| Crystal | Space group | System | Functional | Result |
|---|---|---|---|---|
| YTiₓAl₁₋ₓO₃ (x = 0.875) | Pnma, No. 62 | chemically disordered alloy | r2SCAN+U | average nearest-neighbor distance d(Ti–O) 2.05 Å; average nearest-neighbor distance d(Al–O) 1.95 Å |
| Nb₃SiB | P4/mbm, No. 127 | chemically disordered alloy | r2SCAN meta-GGA | average NN distance d(Si–Si) 2.31 Å; average nearest-neighbor distance d(Si–B) 2.16 Å; average NN distance d(B–B) 1.96 Å |
| (LuₓGd₁₋ₓ)₂O₃ (x = 0.375) | Ia3̄, No. 206 | chemically disordered alloy | r2SCAN meta-GGA | average nearest-neighbor distance d(Lu–O) 2.25 Å; average nearest-neighbor distance d(Gd–O) 2.32 Å |
| MgGe0.375Si0.625As2 | I-42d | random alloy | r2SCAN meta-GGA | average nearest-neighbor distance d(Ge–As) 2.43 Å; average nearest-neighbor distance d(Si–As) 2.36 Å |
| GaSe0.104S0.896 | P63/mmc | random alloy | r2SCAN+rVV10 | average nearest-neighbor distance d(Ga–Se) 2.43 Å; average nearest-neighbor distance d(Ga–S) 2.33 Å |
| SnₓNb₁₋ₓSe₂ (x = 0.952) | P3̄m1, No. 164 | chemically disordered alloy | r2SCAN+rVV10 | average nearest-neighbor distance d(Sn–Se) 2.72 Å; average nearest-neighbor distance d(Nb–Se) 2.64 Å |
| Cu₂HgSnTe₀.₄S₃.₆ | I4̄2m, No. 121 | chemically disordered alloy | r2SCAN+rVV10 | average nearest-neighbor distance d(Cu–Te) 2.57 Å; average nearest-neighbor distance d(Cu–S) 2.30 Å; average nearest-neighbor distance d(Hg–Te) 2.75 Å; average nearest-neighbor distance d(Hg–S) 2.57 Å; average nearest-neighbor distance d(Sn–Te) 2.72 Å; average nearest-neighbor distance d(Sn–S) 2.45 Å |
| ZnSiAs0.5P1.5 | I-42d | random alloy | r2SCAN meta-GGA | average nearest-neighbor distance d(Zn–As) 2.43 Å; average nearest-neighbor distance d(Zn–P) 2.37 Å; average nearest-neighbor distance d(Si–As) 2.34 Å; average nearest-neighbor distance d(Si–P) 2.26 Å |
| CoₓFe₁₋ₓAl (x = 0.733) | Pm3̄m, No. 221 | chemically disordered alloy | r2SCAN meta-GGA | average nearest-neighbor distance d(Co–Al) 2.45 Å; average nearest-neighbor distance d(Fe–Al) 2.45 Å |
| AlAs₁₋ₓNₓ (x = 0.077) | F4̄3m, No. 216 | chemically disordered alloy | r2SCAN meta-GGA | average nearest-neighbor distance d(Al–As) 2.45 Å; average nearest-neighbor distance d(Al–N) 2.02 Å |
| GeTe₁₋ₓSeₓ (x = 0.378) | R3m, No. 160 | chemically disordered alloy | r2SCAN+rVV10 | average nearest-neighbor distance d(Ge–Te) 2.81 Å; average nearest-neighbor distance d(Ge–Se) 2.63 Å |
| (PtₓPd₁₋ₓ)₂Al₃ (x = 0.75) | P3̄m1, No. 164 | chemically disordered alloy | r2SCAN meta-GGA | average NN distance d(Pt–Pt) 2.98 Å; average nearest-neighbor distance d(Pt–Pd) 2.95 Å; average nearest-neighbor distance d(Pt–Al) 2.60 Å; average NN distance d(Pd–Pd) 2.93 Å; average nearest-neighbor distance d(Pd–Al) 2.60 Å |
| Ni₁.₅Co₁.₅V₂O₈ | Cmce, No. 64 | chemically disordered alloy | r2SCAN+U | average nearest-neighbor distance d(Ni–O) 2.06 Å; average nearest-neighbor distance d(Co–O) 2.09 Å |
| Ga0.933Mo0.067As | F-43m | random alloy | r2SCAN meta-GGA | average nearest-neighbor distance d(Ga–As) 2.46 Å; average nearest-neighbor distance d(Mo–As) 2.47 Å |
| (CaₓSr₁₋ₓ)₂N (x = 0.25) | R3̄m, No. 166 | chemically disordered alloy | r2SCAN+rVV10 | average nearest-neighbor distance d(Ca–N) 2.43 Å; average nearest-neighbor distance d(Sr–N) 2.59 Å |
| PbₓTi₁₋ₓO₂ (x = 0.238) | P4₂/mnm, No. 136 | chemically disordered alloy | r2SCAN meta-GGA | average nearest-neighbor distance d(Pb–O) 2.14 Å; average nearest-neighbor distance d(Ti–O) 1.98 Å |
| (NiₓCo₁₋ₓ)₂GeO₄ (x = 0.75) | Fd3̄m, No. 227 | chemically disordered alloy | r2SCAN+U | average nearest-neighbor distance d(Ni–O) 2.07 Å; average nearest-neighbor distance d(Co–O) 2.09 Å |
| BaₓSr₁₋ₓO (x = 0.892) | Fm3̄m, No. 225 | chemically disordered alloy | r2SCAN meta-GGA | average nearest-neighbor distance d(Ba–O) 2.76 Å; average nearest-neighbor distance d(Sr–O) 2.66 Å |
| BN₁₋ₓPₓ (x = 0.031) | F4̄3m, No. 216 | chemically disordered alloy | r2SCAN meta-GGA | average nearest-neighbor distance d(B–N) 1.57 Å; average nearest-neighbor distance d(B–P) 1.78 Å |
| GeₓSn₁₋ₓS (x = 0.625) | Pnma, No. 62 | chemically disordered alloy | r2SCAN+rVV10 | average nearest-neighbor distance d(Ge–S) 2.43 Å; average nearest-neighbor distance d(Sn–S) 2.64 Å |
| GdTaₓNb₁₋ₓO₄ (x = 0.875) | C2/c, No. 15 | chemically disordered alloy | r2SCAN meta-GGA | average nearest-neighbor distance d(Ta–O) 1.90 Å; average nearest-neighbor distance d(Nb–O) 1.89 Å |
| Sr₂V₀.₇₅Cr₀.₂₅O₄ | I4/mmm, No. 139 | chemically disordered alloy | r2SCAN+U | average nearest-neighbor distance d(V–O) 1.92 Å; average nearest-neighbor distance d(Cr–O) 1.98 Å |
| (GaₓAl₁₋ₓ)₂O₃ (x = 0.104) | R3̄c, No. 167 | chemically disordered alloy | r2SCAN meta-GGA | average nearest-neighbor distance d(Ga–O) 1.97 Å; average nearest-neighbor distance d(Al–O) 1.92 Å |
| Ge₂.₂₂₂Si₀.₇₇₈N₄ | P6₃/m, No. 176 | chemically disordered alloy | r2SCAN meta-GGA | average nearest-neighbor distance d(Ge–N) 1.83 Å; average nearest-neighbor distance d(Si–N) 1.74 Å |
| Sc0.5Y0.5B12 | Fm-3m | random alloy | r2SCAN meta-GGA | average nearest-neighbor distance d(Sc–B) 2.76 Å; average nearest-neighbor distance d(Y–B) 2.77 Å |
| NiₓMg₁₋ₓTa₂O₆ (x = 0.917) | P4₂/mnm, No. 136 | chemically disordered alloy | r2SCAN+U | average nearest-neighbor distance d(Ni–O) 2.09 Å; average nearest-neighbor distance d(Mg–O) 2.09 Å |
| VₓNi₁₋ₓB (x = 0.5) | Cmcm, No. 63 | chemically disordered alloy | r2SCAN meta-GGA | average nearest-neighbor distance d(V–B) 2.22 Å; average nearest-neighbor distance d(Ni–B) 2.20 Å |
| LaTi₀.₅Cr₁.₅Al₂₀ | Fd3̄m, No. 227 | chemically disordered alloy | r2SCAN meta-GGA | average nearest-neighbor distance d(Ti–Al) 2.70 Å; average nearest-neighbor distance d(Cr–Al) 2.66 Å |
| Ca0.5Sr0.5SiO3 | P-1 | random alloy | r2SCAN meta-GGA | average nearest-neighbor distance d(Ca–O) 2.48 Å; average nearest-neighbor distance d(Sr–O) 2.57 Å |
| Co₂Fe₀.₂₅Zr₀.₇₅Al | Fm3̄m, No. 225 | chemically disordered alloy | r2SCAN meta-GGA | average nearest-neighbor distance d(Co–Fe) 2.49 Å; average nearest-neighbor distance d(Co–Zr) 2.61 Å |
| SnₓBa₁₋ₓTe (x = 0.743) | Fm3̄m, No. 225 | chemically disordered alloy | r2SCAN+rVV10 | average nearest-neighbor distance d(Sn–Te) 3.24 Å; average nearest-neighbor distance d(Ba–Te) 3.41 Å |
| V3Si0.5Ir0.5 | Pm-3n | random alloy | r2SCAN meta-GGA | average nearest-neighbor distance d(V–Si) 2.63 Å; average nearest-neighbor distance d(V–Ir) 2.65 Å |